We ran DFT-LDA on Li8HfO6 (space group R-3) (at 9 GPa) and found that its calculated E_gap is 5.60 eV.
We ran PET-OMat-S (machine-learned potential) on orthorhombic W2TeO9 (space group Cmmm) (shear strain of +1.5% between the [100] and [001] directions) and found that its strain energy is 0.648 meV per atom and its shear stress is 0.898 GPa.
We ran PBE0@PBE on 2H-SiC (space group P6_3mc) and found that its calculated E_gap is 3.84 eV. In the lab, it shows a band gap of 3.2 eV (2H).
When orthorhombic ZrSe2 (space group Pca2_1) is calculated with MACE-MPA-0 (machine-learned potential), the volume is 23.4 Å³/atom.
We ran PET-OMAD-S (machine-learned potential) on rhombohedral InAl4P2As3 (space group R3m) (+2% strain along [0001], no Poisson relaxation) and found that its strain energy is 3.808 meV per atom and its σ (uniaxial, tension positive) is 2.624 GPa.
We ran PET-MAD-S 1.6 (machine-learned potential) on PbFCl-type SrFCl ((001) biaxial strain, ε = -2.4%) and found that its strain energy is 5.594 meV per atom and its mean biaxial stress (tension positive) is -1.965 GPa.
When Al2Ge4O11 (space group P-1) is calculated with DFT-LDA, the calculated E_gap is 2.22 eV.
We ran GFN1-xTB (tight binding) on rhombohedral InAlPAs (space group R3m) ((0001) biaxial strain, ε = -1%) (remark: without LO-TO splitting) and found that its maximum zone-center phonon frequency (no LO-TO splitting) is 399 cm^-1.
When SnSiGeO6 (space group P1) (+1.6% biaxial strain in the (010) plane) is calculated with DFT (PBEsol), the volume is 14.6 Å³/atom.
We ran CHGNet 0.3.0 (machine-learned potential) on orthorhombic CoNi3Si8 (space group Cmmm) (uniaxially strained by -1% along [001]) and found that its strain energy is 0.213 meV per atom and its σ (uniaxial, tension positive) is -0.360 GPa.
When orthorhombic Fe2PtNi5 (space group Pmm2) is calculated with PET-OMat-S (machine-learned potential), the frequency of the lowest Γ-point optical mode (negative values denote imaginary frequencies) is 69.67 cm^-1.
When hexagonal Li4Sr (space group P6_3/mmc) (+2.4% strain along [0001], no Poisson relaxation) is calculated with DFT (PBE), the density of states N(E) averaged over approximately EF ± 0.4 eV is 0.643 states/eV per atom, the strain energy is 0.963 meV per atom and the σ (uniaxial, tension positive) is 0.448 GPa.
When trigonal InBPAs (space group P3m1) ((10-10) biaxial strain, ε = +0.8%) is calculated with DFT (r2SCAN), the density of states N(E) averaged over approximately EF ± 0.2 eV is 0.037 states/eV per atom.
We ran B3LYP on MgSiN2 (space group P3m1) and found that its calculated E_gap is 3.33 eV. In experiments on MgSiN2 (Pna21), the band gap is 5.6 eV (X-ray emission and absorption).
When trigonal GaAl2P2Sb (space group P3m1) is calculated with DFT-LDA, the frequency of the lowest Γ-point optical mode (negative values denote imaginary frequencies) is 54.19 cm^-1.
When monoclinic SbVBr8 (space group P2) ((010) biaxial strain, ε = -3%) is calculated with DFT-LDA, the calculated min. direct gap is 0.191 eV.